Simulation summary

crystal; system; method; remark; net Cu deposition per ALD cycle at 400 °C [atoms/nm²]
thermal ALD of Cu on Cu(111) from Cu(P(CH3)3)Cp, then O2; doses: 10 Pa for 2 s then 100 Pa for 10 s, with 5 s purges; a mean-field microkinetic model on RPBE//rev-vdW-DF2 (worse than guessing on published processes); "this model missed its lab check; the growth of metal is probably false, as such processes give oxides; the precursor already loosens a ligand as it lands; the model has no sink for the precursor's carbon, so any that stays limits growth; saturation is unsure, as dense layers rebuild the surface; no growth of Cu; that may be false, as this functional puts deposition too far uphill"; 0.020